Relaxed structures from a DFT study of interstitial Ni at the C core of the Frank partial of vacancy type in SiC (P63mc)

They can include metastable forms and reference structures, such as a clean host or a free molecule. Learned potentials proposed many of the starting structures, and made any amorphous part.

The defect in the dipole's cell (C360NiSi360, charge +1, net moment 1 μB), relaxed in r2SCAN:
721
Lattice="15.9459 -19.0004 0.0069 16.0182 19.0004 0.1043 0 0 12.3107" pbc="T T T"
C 15.937 -9.071 0.032
C 14.201 -6.492 0.048
C 5.354 4.978 0.038
Si 21.259 -10.86 0.052
C 21.252 -8.978 0.056
Si 19.472 -8.422 0.052
Si 24.802 -8.031 0.066
C 19.483 -6.537 0.072
Si 15.986 -5.929 0.067
Si 21.238 -5.858 0.076
C 16.036 -4.059 0.102
C 21.256 -3.994 0.095
C 10.725 -3.735 0.063
Si 17.799 -3.435 0.108
Si 12.562 -3.35 0.098
C 17.876 -1.563 0.148
Si 21.36 -0.912 0.15
C 8.983 2.883 0.119
Si 10.74 3.756 0.149
Si 21.248 3.987 0.145
Si 16.032 4.055 0.149
C 10.692 5.614 0.116
Si 7.116 5.794 0.077
C 21.275 5.847 0.106
C 16.009 5.927 0.122
Si 12.462 6.379 0.119
Si 17.77 6.567 0.114
C 7.125 7.686 0.073
C 12.471 8.257 0.097
C 17.768 8.459 0.091
Si 10.665 8.694 0.089
Si 15.992 9.075 0.091
C 10.667 10.572 0.068
C 12.706 -1.522 0.18
Si 11.004 -0.887 0.229
Si 16.138 -0.936 0.156
C 16.122 0.928 0.187
Si 14.387 1.547 0.197
Si 19.539 1.55 0.219
C 14.292 3.406 0.157
C 19.491 3.42 0.154
C 11.006 0.904 0.262
C 21.276 0.916 0.302
Si 9.17 0.999 0.359
C 25.259 0.461 1.347
C 8.015 -3.361 1.403
C 2.626 -2.908 1.449
Si 4.449 -2.322 1.432
C 4.41 -0.361 1.419
Si 0.779 0.327 1.432
Si 6.158 0.316 1.417
C 16.775 -16.75 1.479
C 18.611 -14.185 1.533
C 13.232 -14.039 1.504
Si 15.029 -13.486 1.519
C 15.042 -11.569 1.546
C 9.731 -11.105 1.518
Si 13.286 -10.826 1.538
C 7.947 -8.398 1.5
Si 11.519 -8.159 1.538
C 6.17 -5.689 1.478
Si 7.981 -5.259 1.461
Si 24.23 -1.102 1.54
C 30.89 -0.306 1.541
Si 27.184 0.531 1.481
C 6.319 2.388 1.508
Si 2.647 2.892 1.485
Si 20.384 -13.459 1.576
C 20.392 -11.548 1.592
Si 18.6 -10.976 1.571
C 18.596 -9.082 1.585
C 13.269 -8.935 1.555
C 23.927 -8.735 1.606
Si 16.829 -8.45 1.579
Si 22.12 -8.293 1.6
C 16.847 -6.563 1.603
C 22.121 -6.428 1.612
C 11.529 -6.278 1.555
Si 18.613 -5.931 1.614
Si 13.347 -5.84 1.589
Si 23.869 -5.704 1.603
C 18.65 -4.06 1.641
C 13.406 -3.99 1.634
C 23.847 -3.886 1.599
Si 15.19 -3.421 1.646
Si 20.4 -3.4 1.642
Si 9.83 -3.041 1.601
Si 25.5 -2.973 1.594
C 29.111 -2.933 1.569
C 27.364 2.519 1.565
Si 29.184 3.026 1.579
Si 8.043 3.345 1.645
Si 23.876 3.797 1.577
C 8.03 5.242 1.624
C 23.932 5.643 1.588
Si 25.753 5.998 1.602
Si 9.782 6.112 1.647
Si 20.414 6.503 1.642
C 9.799 7.991 1.629
Si 7.984 8.392 1.612
C 15.124 8.42 1.634
C 20.417 8.385 1.621
Si 23.994 8.712 1.608
Si 13.331 8.943 1.632
Si 18.655 9.071 1.625
C 13.321 10.842 1.609
C 18.643 10.971 1.607
Si 11.514 11.304 1.605
Si 22.204 11.4 1.602
Si 16.859 11.628 1.605
C 11.499 13.218 1.591
C 16.842 13.552 1.585
Si 13.219 14.089 1.583
Si 18.638 14.164 1.578
Si 14.969 16.754 1.557
C 15.282 -1.556 1.694
C 20.493 -1.541 1.683
Si 13.558 -0.921 1.717
Si 18.735 -0.936 1.691
C 13.554 0.922 1.74
C 18.695 0.928 1.747
Si 16.958 1.561 1.725
C 11.676 3.316 1.698
C 16.894 3.437 1.691
C 22.092 3.358 1.689
Si 13.411 3.988 1.691
Si 18.641 4.053 1.688
C 13.371 5.839 1.661
C 18.64 5.928 1.657
Si 15.126 6.535 1.657
C 9.953 -1.203 1.792
Si 11.811 1.5 1.782
Si 22.167 1.513 1.879
C 8.763 -0.115 2.011
C 7.316 -0.6 2.51
Si 24.478 1.274 2.832
Si 7.183 -2.54 2.881
C 14.037 -16.692 3.01
Si 15.865 -16.095 3.024
Si 12.38 -13.3 3.047
Si 8.852 -7.867 3.039
C 8.842 -5.969 3.016
Si 5.315 -4.962 3.009
C 5.348 -3.008 2.971
C 1.686 -0.324 2.976
C 28.058 -0.27 3.043
Si 3.5 0.315 2.963
C 3.568 2.25 3.02
C 15.909 -14.17 3.055
Si 17.704 -13.546 3.074
C 17.714 -11.629 3.101
C 12.384 -11.388 3.072
Si 15.94 -10.966 3.092
Si 21.262 -10.862 3.134
Si 10.638 -10.578 3.06
C 15.937 -9.072 3.11
C 21.255 -8.981 3.136
C 10.604 -8.687 3.07
Si 14.181 -8.369 3.101
Si 19.474 -8.424 3.13
Si 24.802 -8.032 3.145
C 14.202 -6.492 3.125
C 19.484 -6.539 3.15
C 24.803 -6.163 3.141
Si 15.987 -5.929 3.145
Si 10.67 -5.588 3.092
Si 26.524 -5.264 3.137
C 10.718 -3.721 3.14
Si 22.994 -3.312 3.137
C 26.495 -3.335 3.13
Si 28.158 -2.333 3.103
C 23.158 -1.417 3.111
Si 29.954 0.356 3.078
Si 5.37 2.961 3.058
C 24.697 3.091 3.095
Si 26.542 3.322 3.114
C 5.369 4.906 3.098
C 26.601 5.243 3.137
Si 23.073 6.323 3.139
C 7.125 7.668 3.148
C 23.076 8.196 3.145
C 10.666 10.568 3.146
C 21.305 10.838 3.143
C 15.976 10.979 3.148
Si 14.176 11.552 3.144
Si 19.539 11.578 3.142
C 14.149 13.493 3.125
C 19.531 13.502 3.121
Si 15.928 14.184 3.12
C 15.901 16.115 3.1
Si 17.719 16.746 3.091
Si 21.239 -5.858 3.154
C 16.036 -4.059 3.179
C 21.256 -3.994 3.172
Si 17.8 -3.436 3.186
Si 12.558 -3.346 3.175
C 17.876 -1.563 3.225
Si 16.138 -0.936 3.233
Si 21.361 -0.912 3.227
C 8.984 2.865 3.199
C 14.291 3.407 3.234
C 19.491 3.42 3.231
Si 10.735 3.75 3.227
Si 21.248 3.987 3.223
Si 16.032 4.055 3.226
C 10.688 5.606 3.193
Si 7.113 5.767 3.153
C 21.275 5.847 3.183
C 16.009 5.927 3.199
Si 12.46 6.377 3.195
Si 17.77 6.568 3.192
C 12.469 8.254 3.174
C 17.768 8.46 3.168
Si 10.662 8.688 3.166
Si 21.321 8.947 3.155
Si 15.992 9.076 3.168
C 12.694 -1.518 3.257
Si 10.986 -0.882 3.304
C 16.12 0.929 3.262
Si 14.384 1.548 3.271
Si 19.54 1.551 3.296
C 11.034 0.908 3.351
C 21.276 0.916 3.379
Si 9.221 1.022 3.442
Si 6.296 0.267 4.327
C 4.465 -0.353 4.444
C 25.259 0.461 4.424
Si 7.977 -5.244 4.532
C 8.002 -3.331 4.468
C 2.627 -2.904 4.526
Si 4.452 -2.313 4.501
Si 0.765 0.326 4.519
C 16.774 -16.75 4.56
C 18.611 -14.19 4.611
C 13.231 -14.039 4.582
Si 15.027 -13.487 4.598
Si 20.397 -13.496 4.645
C 15.041 -11.57 4.624
C 9.731 -11.106 4.595
Si 18.604 -10.986 4.647
Si 13.286 -10.826 4.615
C 13.269 -8.935 4.632
C 7.946 -8.399 4.576
Si 11.519 -8.158 4.614
C 11.529 -6.275 4.629
C 6.17 -5.685 4.553
C 29.11 -2.934 4.647
Si 24.23 -1.102 4.618
C 30.882 -0.307 4.624
Si 27.184 0.531 4.559
C 6.331 2.305 4.569
C 27.364 2.519 4.643
Si 2.648 2.891 4.567
Si 14.968 16.753 4.637
C 20.399 -11.572 4.662
C 18.6 -9.089 4.662
C 23.928 -8.74 4.682
Si 16.832 -8.454 4.656
Si 22.122 -8.294 4.678
C 16.849 -6.566 4.68
C 22.122 -6.428 4.69
Si 18.614 -5.932 4.692
Si 13.348 -5.839 4.665
Si 23.869 -5.704 4.68
C 18.651 -4.061 4.718
C 13.406 -3.989 4.709
C 23.846 -3.885 4.677
Si 15.19 -3.42 4.722
Si 20.401 -3.401 4.719
Si 9.821 -3.027 4.678
Si 25.5 -2.973 4.671
Si 29.184 3.026 4.658
Si 8.034 3.317 4.713
Si 23.876 3.797 4.655
C 8.026 5.223 4.7
C 23.932 5.642 4.666
C 13.371 5.839 4.738
C 18.64 5.928 4.734
Si 25.753 5.997 4.68
Si 9.778 6.103 4.724
Si 15.126 6.535 4.734
Si 20.414 6.503 4.72
C 9.798 7.985 4.707
Si 7.983 8.384 4.688
C 15.123 8.421 4.711
C 20.417 8.385 4.698
Si 23.994 8.712 4.685
Si 13.331 8.942 4.709
Si 18.655 9.072 4.702
C 13.321 10.842 4.687
C 18.642 10.971 4.684
Si 11.513 11.302 4.682
Si 22.205 11.402 4.679
Si 16.859 11.629 4.682
C 11.499 13.216 4.669
C 16.843 13.553 4.662
Si 13.219 14.088 4.66
Si 18.639 14.167 4.656
C 15.281 -1.555 4.769
C 20.494 -1.541 4.759
Si 13.556 -0.92 4.792
Si 18.736 -0.936 4.767
C 13.565 0.923 4.821
C 18.695 0.928 4.823
Si 16.959 1.561 4.801
C 11.676 3.317 4.777
C 16.894 3.437 4.768
C 22.091 3.357 4.766
Si 13.411 3.989 4.768
Si 18.641 4.053 4.765
C 9.942 -1.188 4.876
Si 11.828 1.503 4.865
Si 22.167 1.513 4.957
C 8.76 -0.089 5.107
C 7.289 -0.57 5.635
Si 24.478 1.274 5.91
C 5.349 -3.011 6.045
Si 7.182 -2.533 5.96
C 1.708 -0.325 6.044
Si 3.543 0.311 6.015
C 14.037 -16.692 6.089
Si 15.866 -16.094 6.103
C 15.91 -14.171 6.133
Si 12.38 -13.301 6.125
C 12.384 -11.388 6.15
Si 10.638 -10.579 6.137
C 10.604 -8.688 6.145
Si 8.853 -7.868 6.112
C 8.843 -5.97 6.085
Si 5.316 -4.963 6.085
C 28.057 -0.27 6.122
C 3.579 2.242 6.095
Si 5.391 2.926 6.129
Si 17.706 -13.549 6.152
C 17.715 -11.631 6.178
Si 15.941 -10.967 6.169
Si 21.264 -10.869 6.205
C 15.938 -9.073 6.187
C 21.256 -8.985 6.211
Si 14.182 -8.37 6.177
Si 19.475 -8.426 6.207
Si 24.802 -8.033 6.221
C 14.204 -6.493 6.201
C 19.485 -6.54 6.227
C 24.804 -6.164 6.218
Si 15.988 -5.93 6.221
Si 21.239 -5.859 6.231
Si 10.671 -5.588 6.165
Si 26.524 -5.264 6.214
C 21.256 -3.994 6.25
C 10.719 -3.719 6.21
Si 12.56 -3.346 6.25
Si 22.994 -3.312 6.215
C 26.495 -3.335 6.207
Si 28.158 -2.333 6.181
C 23.157 -1.417 6.189
Si 29.952 0.356 6.158
C 24.696 3.091 6.173
Si 26.541 3.322 6.192
C 5.378 4.884 6.171
C 26.6 5.243 6.215
Si 7.115 5.757 6.229
Si 23.073 6.322 6.216
C 7.127 7.662 6.224
C 23.076 8.196 6.222
C 17.768 8.46 6.245
Si 10.662 8.686 6.243
Si 21.321 8.946 6.232
Si 15.993 9.076 6.245
C 10.666 10.567 6.222
C 21.304 10.837 6.219
C 15.976 10.979 6.225
Si 14.176 11.552 6.221
Si 19.539 11.577 6.219
C 14.149 13.494 6.202
C 19.531 13.501 6.198
Si 15.929 14.185 6.198
C 15.903 16.116 6.177
Si 17.723 16.747 6.168
C 16.038 -4.06 6.254
Si 17.801 -3.436 6.262
C 17.879 -1.564 6.301
C 12.695 -1.518 6.332
Si 16.142 -0.936 6.308
Si 21.361 -0.912 6.305
C 16.127 0.929 6.339
Si 14.394 1.549 6.349
C 8.986 2.868 6.278
C 14.293 3.408 6.311
C 19.491 3.42 6.309
Si 10.737 3.753 6.305
Si 21.248 3.986 6.301
Si 16.033 4.055 6.304
C 10.688 5.607 6.271
C 21.274 5.847 6.261
C 16.01 5.928 6.276
Si 12.46 6.378 6.273
Si 17.771 6.568 6.269
C 12.469 8.254 6.252
Si 10.989 -0.88 6.382
C 11.045 0.909 6.433
Si 19.539 1.55 6.373
C 21.275 0.916 6.457
Si 9.238 1.036 6.522
Si 6.333 0.237 7.341
C 8.015 -3.364 7.53
C 4.489 -0.363 7.508
C 25.258 0.461 7.503
C 16.781 -16.752 7.637
C 6.171 -5.693 7.628
Si 7.982 -5.263 7.603
C 2.629 -2.907 7.603
Si 4.456 -2.322 7.573
Si 0.779 0.325 7.591
Si 27.183 0.531 7.638
Si 2.661 2.883 7.645
C 18.615 -14.194 7.687
C 13.231 -14.039 7.66
Si 15.028 -13.487 7.675
Si 20.398 -13.49 7.711
C 15.042 -11.57 7.702
C 20.397 -11.567 7.731
C 9.731 -11.106 7.673
Si 18.604 -10.984 7.722
Si 13.286 -10.827 7.693
C 18.599 -9.087 7.739
C 13.27 -8.935 7.709
Si 16.831 -8.453 7.733
C 7.947 -8.4 7.652
Si 11.52 -8.16 7.689
C 11.531 -6.279 7.702
Si 13.349 -5.841 7.74
Si 25.5 -2.973 7.749
C 29.111 -2.933 7.724
Si 24.229 -1.102 7.695
C 30.889 -0.307 7.699
C 6.348 2.29 7.656
C 27.364 2.519 7.721
Si 29.184 3.026 7.736
Si 23.876 3.797 7.733
C 23.932 5.642 7.744
C 11.499 13.217 7.746
C 16.843 13.552 7.74
Si 13.219 14.088 7.738
Si 18.639 14.164 7.733
Si 14.97 16.753 7.713
C 23.928 -8.737 7.758
Si 22.121 -8.294 7.754
C 16.848 -6.565 7.758
C 22.121 -6.429 7.767
Si 18.613 -5.932 7.769
Si 23.869 -5.704 7.757
C 18.65 -4.06 7.796
C 13.41 -3.991 7.782
C 23.846 -3.886 7.754
Si 15.194 -3.421 7.797
Si 20.4 -3.401 7.797
Si 9.83 -3.043 7.753
C 15.29 -1.557 7.842
C 20.493 -1.541 7.838
Si 18.735 -0.936 7.845
Si 8.036 3.316 7.796
C 16.894 3.437 7.846
C 22.091 3.357 7.844
Si 13.413 3.991 7.846
Si 18.641 4.053 7.843
C 8.028 5.225 7.78
C 13.373 5.841 7.816
C 18.64 5.928 7.812
Si 25.753 5.997 7.757
Si 9.779 6.106 7.803
Si 15.127 6.535 7.811
Si 20.414 6.503 7.797
C 9.798 7.987 7.785
Si 7.984 8.388 7.763
C 15.124 8.421 7.788
C 20.417 8.385 7.776
Si 23.994 8.711 7.761
Si 13.332 8.943 7.786
Si 18.655 9.07 7.779
C 13.321 10.842 7.763
C 18.642 10.969 7.761
Si 11.514 11.303 7.758
Si 22.204 11.397 7.755
Si 16.859 11.628 7.76
Si 13.569 -0.92 7.862
C 13.574 0.923 7.896
C 18.695 0.927 7.902
Si 11.84 1.508 7.941
Si 16.959 1.561 7.88
C 11.679 3.321 7.855
C 9.947 -1.202 7.953
Si 22.166 1.513 8.035
C 8.762 -0.138 8.195
C 7.307 -0.663 8.634
Si 7.196 -2.602 9.022
Si 24.477 1.274 8.988
C 5.349 -3.035 9.12
C 1.716 -0.328 9.118
Si 3.555 0.298 9.078
C 14.039 -16.692 9.166
Si 15.868 -16.095 9.178
C 15.912 -14.17 9.209
Si 17.708 -13.547 9.226
Si 12.38 -13.3 9.203
C 12.385 -11.388 9.227
Si 15.942 -10.966 9.246
Si 10.639 -10.579 9.215
C 10.606 -8.689 9.223
Si 8.854 -7.872 9.19
C 8.846 -5.978 9.162
Si 10.676 -5.6 9.239
Si 5.315 -4.98 9.161
C 28.059 -0.27 9.199
Si 29.957 0.356 9.234
C 3.594 2.234 9.179
Si 5.404 2.953 9.211
C 5.372 4.916 9.234
Si 17.724 16.741 9.244
C 17.717 -11.629 9.254
Si 21.262 -10.863 9.278
C 15.938 -9.072 9.265
C 21.253 -8.98 9.287
Si 14.182 -8.37 9.255
Si 19.473 -8.423 9.284
Si 24.802 -8.031 9.298
C 14.202 -6.492 9.279
C 19.483 -6.538 9.305
C 24.803 -6.163 9.295
Si 15.987 -5.93 9.299
Si 21.239 -5.858 9.309
Si 26.524 -5.264 9.291
C 16.036 -4.059 9.333
C 21.256 -3.994 9.328
C 10.732 -3.738 9.28
Si 12.568 -3.352 9.323
Si 17.8 -3.436 9.341
Si 22.994 -3.312 9.292
C 26.495 -3.335 9.285
Si 28.159 -2.332 9.258
C 23.157 -1.417 9.266
C 24.696 3.091 9.25
Si 26.542 3.322 9.269
C 26.6 5.244 9.293
C 10.692 5.612 9.35
Si 7.114 5.779 9.3
C 21.274 5.847 9.339
Si 23.073 6.323 9.294
Si 12.462 6.379 9.35
Si 17.771 6.567 9.347
C 7.125 7.678 9.298
C 23.077 8.196 9.3
C 12.471 8.256 9.329
C 17.768 8.459 9.323
Si 10.665 8.693 9.319
Si 21.321 8.946 9.311
Si 15.992 9.075 9.323
C 10.667 10.571 9.299
C 21.305 10.836 9.298
C 15.975 10.977 9.302
Si 14.176 11.552 9.299
Si 19.538 11.573 9.296
C 14.149 13.493 9.279
C 19.529 13.493 9.276
Si 15.928 14.183 9.275
C 15.903 16.114 9.254
C 17.878 -1.564 9.38
C 12.72 -1.524 9.398
Si 11.027 -0.885 9.442
Si 16.14 -0.937 9.387
Si 21.36 -0.912 9.383
C 16.125 0.928 9.42
Si 14.391 1.548 9.43
C 8.987 2.875 9.367
C 14.292 3.407 9.39
C 19.491 3.42 9.387
Si 10.74 3.756 9.384
Si 21.248 3.986 9.378
Si 16.033 4.055 9.382
C 16.01 5.928 9.354
C 11.052 0.906 9.493
C 21.275 0.916 9.535
Si 19.539 1.55 9.452
Si 9.248 1.036 9.598
Si 6.328 -0.156 10.281
C 8.031 -3.374 10.616
C 4.463 -0.447 10.57
C 25.259 0.461 10.58
C 16.78 -16.75 10.711
C 13.232 -14.039 10.737
C 7.948 -8.4 10.731
C 6.173 -5.69 10.71
Si 7.987 -5.268 10.685
C 2.615 -2.931 10.682
Si 4.435 -2.372 10.653
Si 0.786 0.326 10.666
Si 27.184 0.531 10.714
Si 2.656 2.889 10.713
C 18.616 -14.188 10.762
Si 15.029 -13.486 10.751
Si 20.396 -13.474 10.784
C 15.043 -11.569 10.779
C 20.397 -11.556 10.81
C 9.731 -11.105 10.751
Si 18.603 -10.979 10.799
Si 13.287 -10.826 10.771
C 18.597 -9.084 10.817
C 13.27 -8.935 10.787
C 23.927 -8.734 10.836
Si 16.83 -8.451 10.811
Si 22.12 -8.293 10.832
Si 11.519 -8.16 10.769
C 16.847 -6.564 10.836
C 22.12 -6.427 10.845
C 11.529 -6.279 10.784
Si 18.612 -5.931 10.847
Si 13.347 -5.841 10.82
Si 23.869 -5.704 10.835
C 23.846 -3.885 10.832
Si 9.855 -3.069 10.822
Si 25.5 -2.973 10.827
C 29.112 -2.933 10.802
Si 24.23 -1.102 10.773
C 30.894 -0.306 10.776
C 27.364 2.52 10.798
C 6.339 2.643 10.779
Si 29.184 3.026 10.813
Si 23.876 3.797 10.81
C 23.932 5.643 10.821
Si 25.753 5.998 10.835
Si 7.985 8.393 10.841
Si 23.994 8.711 10.84
C 13.321 10.843 10.842
C 18.642 10.969 10.84
Si 11.514 11.304 10.836
Si 22.205 11.398 10.835
Si 16.856 11.625 10.838
C 11.499 13.218 10.824
C 16.838 13.545 10.818
Si 13.219 14.089 10.816
Si 18.632 14.151 10.812
Si 14.971 16.754 10.791
C 18.65 -4.06 10.874
C 13.407 -3.99 10.864
Si 15.191 -3.421 10.878
Si 20.4 -3.401 10.875
C 15.285 -1.556 10.925
C 20.493 -1.541 10.916
Si 13.562 -0.922 10.947
Si 18.735 -0.936 10.924
C 11.678 3.317 10.933
Si 8.05 3.425 10.87
C 16.894 3.436 10.925
C 22.091 3.358 10.922
Si 13.412 3.99 10.924
Si 18.641 4.053 10.921
C 8.052 5.295 10.857
C 13.372 5.84 10.894
C 18.639 5.928 10.89
Si 9.789 6.131 10.88
Si 15.127 6.535 10.889
Si 20.414 6.503 10.875
C 9.804 8.004 10.862
C 15.124 8.421 10.867
C 20.417 8.385 10.854
Si 13.332 8.944 10.864
Si 18.655 9.07 10.858
C 10.035 -1.243 10.995
C 13.561 0.92 10.978
C 18.695 0.927 10.981
Si 11.822 1.502 11.021
Si 16.959 1.561 10.959
Si 22.167 1.513 11.112
C 8.857 -0.245 11.16
C 7.497 -0.75 11.589
Ni 6.845 1.137 11.891
Si 7.225 -2.582 12.125
Si 24.478 1.274 12.066
C 14.039 -16.691 12.242
C 8.844 -5.974 12.248
Si 5.32 -4.965 12.244
C 5.36 -3.006 12.206
C 1.725 -0.323 12.193
Si 3.572 0.315 12.166
C 3.581 2.261 12.248
Si 15.868 -16.094 12.254
C 15.912 -14.169 12.287
Si 17.708 -13.544 12.304
Si 12.381 -13.3 12.28
C 17.718 -11.626 12.333
C 12.385 -11.388 12.305
Si 15.941 -10.966 12.324
Si 10.638 -10.578 12.293
C 10.605 -8.688 12.302
Si 14.181 -8.369 12.334
Si 8.853 -7.87 12.271
Si 10.673 -5.597 12.326
Si 28.159 -2.332 12.335
C 23.157 -1.417 12.344
C 28.06 -0.27 12.276
Si 29.957 0.356 12.31
Si 5.343 3.07 12.293
C 24.697 3.091 12.328
Si 26.542 3.323 12.347
C 15.904 16.116 12.333
Si 17.725 16.744 12.322
C 24.803 -6.162 12.373
Si 26.524 -5.264 12.37
Si 22.994 -3.312 12.37
C 26.496 -3.335 12.363
C 26.601 5.244 12.37
Si 23.074 6.323 12.372
C 23.076 8.197 12.378
Si 21.321 8.946 12.389
C 21.305 10.837 12.376
C 15.975 10.977 12.381
Si 14.176 11.552 12.377
Si 19.54 11.576 12.375
C 14.149 13.494 12.358
C 19.533 13.499 12.355
Si 15.929 14.184 12.353
